First-principles data

Sr5AgZn2 (space group I4/mcm) | r²SCAN | ρ × λ (worst axis): 56.1 ×10⁻¹⁶ Ω m²
La4IrAl (space group F-43m), 193Ir Mössbauer parameters | r²SCAN | quadrupole splitting ΔEQ of Ir: 4.00 mm/s | electric field gradient (EFG) Vzz at iridium nuclei: 25.9 ×10²¹ V/m² | asymmetry parameter of the electric field gradient at Ir: 0.00
Ir2ZnB (space group Cmcm) | r²SCAN | electric field gradient (EFG) Vzz at boron nuclei: -0.27 ×10²¹ V/m² | asymmetry parameter of the electric field gradient at B: 0.31 | B quadrupolar coupling constant CQ (absolute value): 0.268 MHz | B NQR frequency ν_NQR (highest line): 0.136 MHz
CoNi12Ga3 (space group P4/mmm) | r²SCAN + SOC | magnetocrystalline anisotropy coefficient: 0.27 MJ/m³ | MCA energy: 0.050 meV per magnetic atom | magnetocrystalline anisotropy field μ₀H_A: 1.4 T | magnetic hardness parameter κ: 1.20 | theoretical maximum energy product: 47 kJ/m³
Ba3Lu2OsO9 (space group P-3m1), 189Os Mössbauer parameters | r²SCAN | nuclear quadrupole coupling constant of osmium: -2.53 mm/s | electric field gradient (EFG) Vzz at osmium nuclei: -3.56 ×10²¹ V/m² | asymmetry parameter of the electric field gradient at Os: 0.00
Ge–Te–Se glass (49 at.% Ge, 33 at.% Te and 18 at.% Se) | r²SCAN with HSE06's shift (remark: a learned potential made the glass; this method failed a lab check: Tauc gap, between like materials) | calculated Tauc gap: 0.430 eV
CaOs2P2 (space group I4/mmm), 189Os Mössbauer parameters | r²SCAN | nuclear quadrupole coupling constant of osmium: 8.70 mm/s | electric field gradient (EFG) Vzz at osmium nuclei: 12.2 ×10²¹ V/m² | asymmetry parameter of the electric field gradient at Os: 0.00
Rb8I3Br4 (space group C2/m) | r²SCAN+rVV10 | distance to the convex hull: 36 meV/atom | cohesive energy Ec: 2.84 eV atom⁻¹ | calculated density: 3.24 g/cc | formation energy with SOC: -1.700 eV atom⁻¹
Ba2CaAl (space group Imm2) | r²SCAN | Al quadrupolar coupling constant CQ (absolute value): 4.28 MHz | Al NQR frequency ν_NQR (highest line): 1.28 MHz
MgFe2B6 (space group Immm) | r²SCAN + SOC | magnetocrystalline anisotropy coefficient: 0.039 MJ/m³ | MCA energy: 0.0093 meV per magnetic atom
Cs3Pr2PmS6 (space group C2/m), Mn on Pm's site, in the growth that favours it most | r²SCAN+rVV10 with HSE06 band edges | formation energy (charge +4, Fermi level at VBM): 0.51 eV | formation energy (charge +3, Fermi level at VBM): -0.10 eV | formation energy (charge +2, Fermi level at VBM): 0.45 eV | formation energy (charge +1, Fermi level at VBM): 0.52 eV
BaAuTeF (space group P4/nmm) | HSE06 + SOC | Sa (undoped, 600 K): -212 μV/K | Seebeck coefficient Sc of the undoped material at 600 K: -1225 μV/K
Ca6AuN (space group C2/m), 197Au Mössbauer parameters | r²SCAN+rVV10 | quadrupole splitting ΔEQ of Au: 1.18 mm/s | electric field gradient (EFG) Vzz at gold nuclei: 10.6 ×10²¹ V/m² | asymmetry parameter of the electric field gradient at Au: 0.57
Sc2(CN2)3 (space group R-3c), T/K = 600 | r²SCAN | κph ∥ c: 5.2 W m⁻¹ K⁻¹
CrMnIr6 (space group P-6m2) | r²SCAN | asymmetry parameter of the electric field gradient at Mn: 0.42
Cu6AuSi2 (space group C2/m), 197Au Mössbauer spectrum | r²SCAN | quadrupole splitting ΔEQ of Au: -2.88 mm/s | electric field gradient (EFG) Vzz at gold nuclei: -25.4 ×10²¹ V/m² | asymmetry parameter of the electric field gradient at Au: 0.66
FeCl2 (space group C2/m) | HSE | calculated bandgap: 3.0 eV
FeCo3 (space group P4/mmm) | r²SCAN + SOC | magnetocrystalline anisotropy coefficient: -0.53 MJ/m³ | MCA energy: -0.037 meV per magnetic atom
Na3InCl6 (space group P-31c), electrons in the conduction band | r²SCAN + SOC | Seebeck coefficient α for a doping density of 1e+21/cm³ at 900 K: -60 μV/K
Nb2WFe (space group P4/mmm) | r²SCAN + SOC | W orbital magnetic moment (spin quantization axis along c): -0.002 μB | μ_orb of Nb (spins ∥ a): -0.024 μB | μ_orb of W (spins ∥ a): -0.002 μB
MnNiPd3 (space group Cmcm) | r²SCAN + SOC | orbital magnetic moment of manganese with spins along the b axis: 0.016 μB | Mn orbital magnetic moment (spin quantization axis along c): 0.014 μB | Ni orbital magnetic moment (spin quantization axis along c): 0.071 μB
CoIr (space group P4/mmm) | r²SCAN + SOC | magnetocrystalline anisotropy coefficient: 9.83 MJ/m³ | MCA energy: 1.5 meV per magnetic atom
MnIr2 (space group Pnma) | r²SCAN | asymmetry parameter of the electric field gradient at Mn: 0.08
TaMnPt2 (space group P4/mmm) | r²SCAN | electric field gradient (EFG) Vzz at platinum nuclei: 2.45 ×10²¹ V/m² | asymmetry parameter of the electric field gradient at Pt: 0.27